## orthorhombic Ba3TaAs3O (Pnma, orthorhombic)
DFT (r2SCAN) results
average volume per atom: 32.2 A^3/atom

## monoclinic BaMn2Si2O7 (C2/c, monoclinic)
r2SCAN+U results
average volume per atom: 13.8 A^3/atom

## BaSr3O4 (Cmmm)
DFT (r2SCAN) results
average volume per atom: 18.2 A^3/atom

## trigonal hafnium niobium carbide Hf2NbC3 (P-3m1, trigonal)
DFT (r2SCAN) results
average volume per atom: 12.0 A^3/atom